DFT results

| Crystal | Case | Theory | Remark | Result |
|---|---|---|---|---|
| freestanding (111)-oriented ZrO2 thin film 6 cation layers thick, cut from the ferroelectric orthorhombic Pca2_1 phase | polar axis c, with 1 × (OH⁻ added on the positive face and H⁺ added on the negative face), doped with 2 N for O and 1 O vacancy per 46 Å² cell, dopants in the outermost cation layer at the polarization's positive face | one-shot HSE06 on r2SCAN+rVV10 orbitals and geometries | not checked against measurements; includes a lasting rearrangement of the host | solution energy (taking up NH3 and giving off H2O) 1.855 eV per N |
| free-standing HfO2 slab (parent phase: monoclinic P21/c, orientation: (111), cation layers: 6) | bare, doped with 2 N for O and 1 O vacancy per 49 Å² cell, dopants in the outermost cation layer | one-shot HSE06 on r2SCAN+rVV10 orbitals and geometries | not checked against measurements | solution energy (taking up NH3 and giving off H2O) 2.488 eV per N |
| free-standing (0001) film of hexagonal La2O3, space group P-3m1, 6 cation layers thick | indexed on a 3.9 × 3.9 × 6.1 Å cell, 2×2 cell, bare, doped with 2 N for O and 1 O vacancy per 53 Å² cell, dopants in the middle layers | one-shot HSE06 on r2SCAN+rVV10 orbitals and geometries | not checked against measurements | solution energy (taking up NH3 and giving off H2O) 3.688 eV per N |
| free-standing (110)-cut membrane of rutile-structured TiO2 (P42/mnm) comprising 6 cationic layers | 2×1 cell, bare, doped with 1 N for O and 1 F for O per 38 Å² cell, dopants in the outermost cation layer | r2SCAN on r2SCAN+rVV10 geometries | not checked against measurements | solution energy (taking up HF and NH3 and giving off H2O) 1.151 eV per N; change on doping in the vacuum-level step (face near the dopants minus far face) -0.29 eV |
| free-standing Hf0.5Zr0.5O2 slab (parent phase: monoclinic P21/c, orientation: (001), cation layers: 6) | Hf and Zr in alternate planes, 2×1 cell, bare, doped with 2 N for O and 1 O vacancy per 53 Å² cell, dopants in the middle layers | r2SCAN+rVV10 | not checked against measurements; the doped film is only metastable | solution energy (taking up NH3 and giving off H2O) 3.287 eV per N |